DFT results

Cl-covered Au(111) at a coverage of 13.7 Cl atoms/nm², starting from the clean surface, 0.87 nm² cell; r2SCAN+rVV10 (remark: a rebuilt layer, which a real surface needn't reach; this method missed its lab check on level shifts); work function 7.60 eV; work function change upon surface modification 2.33 eV
Os (space group P63/mmc), free-standing 3.01 nm thick (11-20) film, 22 atomic layers; PBEsol on rescaled r2SCAN geometries (remark: this method missed its lab check on elements' work functions); work function 4.86 eV
initially bare Rh(111), after adsorbing 4.0 O per nm², 0.75 nm² cell; RPBE//r2SCAN+rVV10 (remark: r2SCAN+rVV10 missed its lab check on level shifts; r2SCAN+rVV10's magnetism here may be an artefact); work function 5.42 eV; work function change upon surface modification 0.43 eV
initially bare Pd(111), after adsorbing 5.1 Cl per nm², 0.79 nm² cell; RPBE//r2SCAN+rVV10 (remark: its electronic state is in doubt; r2SCAN+rVV10 missed its lab check on level shifts; r2SCAN+rVV10's magnetism here may be an artefact); work function 5.47 eV; work function change upon surface modification 0.44 eV
HfN (space group Fm-3m), free-standing 0.68 nm thick (100) film, 3 atomic layers; r²SCAN (remark: this method missed its lab check on elements' work functions); work function 2.09 eV
adlayer of atomic Ni on Ni/Si-terminated NiSi(010) (axes b < a < c), 1.16 nm² cell; rev-vdW-DF2 (remark: the surface itself rearranges; at best metastable in rev-vdW-DF2; may be far too high, as forms that rebuild the surface were set aside); surface work function at 23.4 adsorbates/nm² 5.20 eV; layer-averaged Bader charge of the adsorbates at a surface density of 23.4 nm⁻² -0.16 e
Pt2Al3 (space group P-3m1), free-standing 0.65 nm diameter [10-10] nanowire, 15 atoms per repeat, as Al9Pt6; r²SCAN (remark: this method missed its lab check on elements' work functions; partly reconstructed from the ideal cut); work function 4.38 eV
TiSi2 (space group Fddd), free-standing 1.24 nm thick (010) film, with a the shortest axis and c the longest, 18 atomic layers, both faces Si-terminated and cut 0.72 Å above the next Ti layer, with 4.9 Cl atoms/nm² adsorbed in an ordered layer on the top face; r²SCAN (remark: this method missed its lab check on elements' work functions); average work function of the top and bottom surfaces 4.78 eV
Mo3Si (space group Pm-3n), freestanding nanowire (growth direction [100], diameter 0.96 nm), 24 atoms per repeat, as Mo18Si6; r²SCAN (remark: this method missed its lab check on elements' work functions; magnetic here, unlike the bulk, perhaps spuriously); work function 4.31 eV
HfSi2 (space group Cmcm), free-standing 3.16 nm thick (010) film, 21 atomic layers, both faces Si-terminated and cut 2.10 Å above the next Hf layer; r²SCAN (remark: this method missed its lab check on elements' work functions); work function 5.34 eV
adlayer of C2H5 on the Al-terminated (100) surface of NiAl, 1.0 nm² cell; rev-vdW-DF2; surface work function at 8.0 adsorbates/nm² 3.94 eV; layer-averaged Bader charge of the adsorbates at a surface density of 8.0 nm⁻² -0.72 e; surface work function at 9.0 adsorbates/nm² 4.00 eV; layer-averaged Bader charge of the adsorbates at a surface density of 9.0 nm⁻² -0.71 e
Mo2N (space group I4_1/amd), free-standing (001) slab, 1.19 nm thick,, 18 atomic layers; PBEsol on rescaled r2SCAN geometries (remark: this method missed its lab check on elements' work functions); work function 3.81 eV
ScAl (space group Pm-3m), free-standing (111) slab, 0.68 nm thick,, 7 atomic layers, both faces Al-terminated; PBEsol on rescaled r2SCAN geometries (remark: this method missed its lab check on elements' work functions); work function 4.71 eV
TaN (space group Fm-3m), free-standing 0.47 nm thick (110) film, 3 atomic layers; r²SCAN (remark: this method missed its lab check on elements' work functions; magnetic here, unlike the bulk, perhaps spuriously); work function 4.34 eV
PtAl (space group P213), free-standing 0.73 nm thick (100) film, 6 atomic layers, both faces Al/Pt-terminated and cut 0.92 Å above the next Al/Pt layer, with 4.2 O atoms/nm² adsorbed in an ordered layer on the top face; PBEsol on rescaled r2SCAN geometries (remark: this method missed its lab check on elements' work functions); average work function of the top and bottom surfaces 4.96 eV
initially bare Ta(110), after adsorbing 1.1 Cl per nm², 0.92 nm² cell; r2SCAN+rVV10 (remark: this method missed its lab check on level shifts); work function 4.77 eV; work function change upon surface modification -0.17 eV
VSi2 (space group P6222), free-standing 1.07 nm thick (10-11) film, 23 atomic layers, both faces Si-terminated and cut 0.60 Å above the next Si layer; r²SCAN (remark: this method missed its lab check on elements' work functions; magnetic here, unlike the bulk, perhaps spuriously); work function 5.11 eV
S-covered Ag(111) at a coverage of 3.5 S atoms/nm², starting from the clean surface, 0.86 nm² cell; RPBE//r2SCAN+rVV10 (remark: r2SCAN+rVV10 missed its lab check on level shifts); work function 5.44 eV; work function change upon surface modification 1.18 eV